First-principles data

* the gas-phase ligand exchange PtCl2(CO)2 + Al(N(CH3)2)3 → Pt(N(CH3)2)Cl(CO)2 + Al(N(CH3)2)2Cl: ωB97X-D3(BJ) newly formed Pt–N bond distance in product 1 2.02 Å, Mayer bond order of the new Pt-N bond in the first product 0.70, Hirshfeld partial charge on the Pt atom of the first product 0.35 e, length of the new aluminum–chlorine bond in the second reaction product 2.10 Å, Al–Cl Mayer bond order in the second product (new bond) 1.13, Hirshfeld partial charge q(Al) in the second product 0.57 e